Simulation summary

Calculations on SiH3SiH2SiH2 adsorbed on Ru/Si-terminated CsCl-type RuSi(110) precovered with 3.1 PF3 per nm² (in-plane cell area 0.97 nm²) with rev-vdW-DF2 (remark: an adsorbate has partly split) yield a shortest adsorbate-to-substrate Si–Ru bond distance of 2.41 Å, a shortest silicon-silicon bond from adsorbate to surface of 2.52 Å, a shortest adsorbate-to-substrate H–Ru bond distance of 1.73 Å, a r_max(Si–H), adsorbate-internal bonds of 1.69 Å and a longest intra-adsorbate Si-Si bond length of 2.83 Å.